Simulation summary

LAK on r²SCAN geometries predicts that an O atom (bonded to 1 In, 1 Ga and 1 Zn; 3.79 Å from the defect) at an O vacancy holding one H (charge +1; as H on metal; the missing O was bonded to 1 In, 1 Ga and 1 Zn; nearest metals Zn at 1.9 Å, In at 2.1 Å, Ga at 2.7 Å, Zn at 3.4 Å and Zn at 3.4 Å) in low-density amorphous InGaZnO4 (5.53 g/cm³) (remark: such values missed their lab check; a learned potential made the glass; includes a lasting rearrangement of the glass; the sign means little, as η is near 1) has a ¹⁷O quadrupole coupling C_Q (eQV_zz/h) of 4.16 MHz.